- Bi₄Ba₇O (space group C2/m): r²SCAN+rVV10 shear modulus 11 GPa, Young's modulus 29 GPa
- Sm₂Se₂S (space group Pnma): r²SCAN+rVV10 shear modulus 35 GPa, Young's modulus 91 GPa